With TASK, we obtain for interstitial H near the nitrided SiO2/4H-SiC(11-20) interface (0.2 Å into the 4H-SiC from interface 1, bonded to 1 N at charge +1, bonded to 1 Si at charge -1) (remark: one site in one model; one charge is only metastable; the same calculation in HSE06 missed its lab check) a thermodynamic charge-state transition energy (+1/0) measured from the valence band top of 4H-SiC of 3.89 eV.